Computed values

- clean TiN(100), surface Ti atom (bonded to 5 N, and to Cl of the adsorbate; 0.1 Å below the adsorbate-free surface's top heavy atom; one of 3 alike) beside intact adsorbed AlCl3, θ = 0.86 nm⁻²: r2SCAN ΔSCF on r2SCAN+rVV10 geometries (remark: its lab check passed, but had no case like this; its calibration, in a metal, may not carry over) E_B(Ti 2p3/2) (E_F = 0, calibrated to one experimental line) 454.79 eV
- MIM structure with a monoclinic HfO2(010) dielectric, TiN(001) electrodes and 3.7 × 10¹⁴ cm⁻² of excess O, Ti atom (bonded to 5 N at 2.06 to 2.13 Å; 2.2 Å from the defect's centre; 2.1 Å into the electrode from the electrode's outer plane) at an N vacancy (4.2 Å into the electrode from the electrode's outer plane) in a stack: PBEsol ΔSCF on r2SCAN geometries (remark: atoms' shifts narrowly missed their lab check; one small model of the interface) E_B(Ti 2p3/2) relative to E_F, calibrated to one measured peak 455.24 eV, Ti 2p core-level shift relative to the mean binding energy inside the defect-free electrode -0.19 eV, initial-state component of the Ti 2p binding-energy shift, referenced to the average peak position inside the electrode in the defect-free structure -0.22 eV, final-state shift ΔE_final(Ti 2p) from the defect-free electrode-interior average 0.03 eV
- bare C54-TiSi2(001), surface Ti atom (bonded to 8 Si, and to N of the adsorbate; level with the adsorbate-free surface's top heavy atom) beside intact adsorbed NF3, coverage 0.64 per nm²: RPBE ΔSCF on r2SCAN+rVV10 geometries (remark: its lab check passed, but had no case like this; the thin slab distorts; the surface is metastable, as it has a lower form; its calibration, in a metal, may not carry over; at best metastable, as a reacted form is lower) E_B(Ti 2p3/2) (E_F = 0, calibrated to one experimental line) 453.77 eV